non-crystalline SiO2 with 4.1 surface OH groups per square nanometer, MoCl5 adsorbed on a full inhibitor layer of butylphosphonic acid (bound by BuPO3H2 + OH* → PC4H10O3* + H2O; 3.4 per nm²), 1.45 nm² of surface per supercell / optB88-vdW//r2SCAN+rVV10 (remark: not checked against measurements; one patch of a glass that a learned potential made; the slab has a lower form) / molecular adsorption energy (negative if bound): -0.97 eV